formula  space group  system  theory  remark  result
TaPd2Cu  P4/mmm  (110) surface, 6.0 Å film  PBEsol  doubtful  electronic DOS in a window of about ±0.2 eV centered on the Fermi energy 0.523 states/eV per atom
V3AsN(110) surface  Cmcm  d_slab = 11.7 Å  vdW-DF3-opt1  doubtful: the cells may differ in a second way, such as a distortion that only some of them made, so their differences needn't come from the stated change  electronic DOS in a window of about ±0.2 eV centered on the Fermi energy 0.757 states/eV per atom
Nb5Mo3(110) surface  P4/mmm  d_slab = 11.3 Å  PBEsol  -  electronic DOS in a window of about ±0.2 eV centered on the Fermi energy 0.961 states/eV per atom
LaYAuZn(110) surface  P4mm  d_slab = 10.2 Å  HSE06  -  electronic DOS in a window of about ±0.2 eV centered on the Fermi energy 0.617 states/eV per atom
Ag3GaAl2(010) surface  Pmmn  d_slab = 13.1 Å  HSE06  -  electronic DOS in a window of about ±0.2 eV centered on the Fermi energy 0.197 states/eV per atom
Ti2Rh3  -  film with its surfaces parallel to the (001) planes, roughly 8 Å in thickness, outermost Rh sites occupied by Ir  LDA  -  electronic DOS in a window of about ±0.2 eV centered on the Fermi energy 0.906 states/eV per atom
Zr5Ru4Ni(101) surface  P4/mmm  d_slab = 9.5 Å  HSE06  doubtful  electronic DOS in a window of about ±0.2 eV centered on the Fermi energy 0.514 states/eV per atom
TaCrB4(11-20) surface  P6/mmm  d_slab = 9.2 Å  TM  -  electronic DOS in a window of about ±0.2 eV centered on the Fermi energy 0.455 states/eV per atom; spin polarisation near the Fermi level 23.03 %; largest atomic spin magnetic moment 1.409 μB
UHg2(10-11) surface  P6/mmm  d_slab = 9.8 Å  MS-B86bl  -  electronic DOS in a window of about ±0.2 eV centered on the Fermi energy 1.809 states/eV per atom; spin polarisation near the Fermi level 46.40 %; largest atomic spin magnetic moment 1.830 μB
Co2CuSn4(10-11) surface  R-3m  d_slab = 10.5 Å  vdW-DF3-opt1  -  electronic DOS in a window of about ±0.2 eV centered on the Fermi energy 0.848 states/eV per atom
CaMn2NP(100) surface  Cmcm  d_slab = 5.3 Å  PBEsol  -  electronic DOS in a window of about ±0.2 eV centered on the Fermi energy 0.796 states/eV per atom; spin polarisation near the Fermi level -10.88 %; largest atomic spin magnetic moment 1.731 μB
RuIr2Co2  R-3m  -  r2SCAN  -  electronic DOS in a window of about ±0.2 eV centered on the Fermi energy 1.078 states/eV per atom; spin polarisation near the Fermi level -15.42 %; largest atomic spin magnetic moment 1.997 μB
Hf5CN4  I4/mmm  -  LDA (VWN)  -  electronic DOS in a window of about ±0.2 eV centered on the Fermi energy 0.279 states/eV per atom
HfZrSeTe3  Cm  -  r2SCAN  -  electronic DOS in a window of about ±0.2 eV centered on the Fermi energy 0.125 states/eV per atom
Sr6ZnBi2  P-62m  -  BEEF-vdW  -  electronic DOS in a window of about ±0.2 eV centered on the Fermi energy 0.674 states/eV per atom
YCu2Ga2  P4/nmm  -  r2SCAN  -  electronic DOS in a window of about ±0.2 eV centered on the Fermi energy 0.440 states/eV per atom
Sr5Zn2(100) surface  C2/c  d_slab = 9.1 Å  PBEsol  -  electronic DOS in a window of about ±0.2 eV centered on the Fermi energy 1.305 states/eV per atom
Sc3Rh(010) surface  Pnma  d_slab = 12.6 Å  HSE06  -  electronic DOS in a window of about ±0.2 eV centered on the Fermi energy 0.799 states/eV per atom
TaFePt2  I4/mmm  (100) surface, 7.7 Å film  PBEsol  -  electronic DOS in a window of about ±0.2 eV centered on the Fermi energy 0.973 states/eV per atom; spin polarisation near the Fermi level -13.06 %; largest atomic spin magnetic moment 2.882 μB
Rh5Zn(101) surface  P4/mmm  d_slab = 10.5 Å  HSE12s  -  electronic DOS in a window of about ±0.2 eV centered on the Fermi energy 0.771 states/eV per atom
V3C  -  (100) film, about 8 Å thick, with W for the outermost V  PBEsol  -  electronic DOS in a window of about ±0.2 eV centered on the Fermi energy 0.670 states/eV per atom
LaYGeSe(11-20) surface  R3m  d_slab = 6.3 Å  r2SCAN  -  electronic DOS in a window of about ±0.2 eV centered on the Fermi energy 0.769 states/eV per atom
Sr2LaTe3  P-3m1  (10-10) surface, 11.9 Å film  r2SCAN+SOC  -  electronic DOS in a window of about ±0.2 eV centered on the Fermi energy 0.522 states/eV per atom
Ca3Hf2TaN6(100) surface  C2/m  d_slab = 13.9 Å  r2SCAN  -  electronic DOS in a window of about ±0.2 eV centered on the Fermi energy 0.134 states/eV per atom